DFT results

Q: What does rev-vdW-DF2 give for trigonal C<sub>5</sub>GeSi<sub>6</sub> (P3m1, No. 156) (at 4.5 GPa)?
A: The relative volume variation is -3.142 %.

Q: What does r²SCAN give for tetragonal vanadium oxide (V<sub>2</sub>O<sub>5</sub>) (I4/mmm, No. 139) (at 5 GPa)?
A: The relative volume variation is -3.328 %.

Q: What does rev-vdW-DF2 give for hexagonal CGeSi<sub>2</sub> (P-6m2, No. 187) (at 2 GPa)?
A: The relative volume variation is -11.04 %.

Q: What does GGA-PBEsol give for CoAl2 (P-3m1) (at 8 GPa)?
A: The relative volume variation is -5.512 %.

Task: estimate the GGA-PBEsol result for tetragonal BrClH<sub>2</sub>Sr<sub>2</sub> (P4mm, No. 99) (at 12 GPa).
Answer: relative volume variation -17.78 %

Task: estimate the GGA-PBEsol result for tetragonal lanthanum scandium aluminum oxide (La<sub>2</sub>ScAlO<sub>6</sub>) (P4/mmm, No. 123) (at 10 GPa).
Answer: relative volume variation -4.658 %

Task: estimate the GGA-PBEsol result for rhombohedral lithium bismuth sulfide (Li<sub>3</sub>BiS<sub>3</sub>) (R3c, No. 161) (at 15 GPa).
Answer: relative volume variation -24.43 %

Q: What does r²SCAN give for trigonal cobalt nickel silicide (Co<sub>2</sub>NiSi<sub>6</sub>) (P-3m1, No. 164) (at 4 GPa)?
A: The relative volume variation is -1.975 %.

Q: What does r²SCAN give for ZnSnSb2 (I-42d) (at 1 GPa)?
A: The relative volume variation is -1.981 %.

Q: What does GGA-PBE give for Ba2AlTaSe6 (P4/mmm) (at 1 GPa)?
A: The relative volume variation is -1.721 %.

Q: What does GGA-PBE give for trigonal scandium tantalum niobium nitride (Sc<sub>2</sub>TaNbN<sub>4</sub>) (P3m1, No. 156) (at 7.5 GPa)?
A: The relative volume variation is -2.676 %.

Task: estimate the r2SCAN+rVV10 result for tetragonal GeO (P4/nmm, No. 129) (at 1 GPa).
Answer: relative volume variation -2.001 %